Crystal & Symmetry & Functional & Remark & Bulk modulus K [GPa] \\
\hline
ordered ZrS₁.₅Se₀.₅ & P-3m1, #164 & GFN1-xTB (tight binding) & doubtful: it relaxed to a cell whose proportions differ from the given one's by over 8% & 52 \\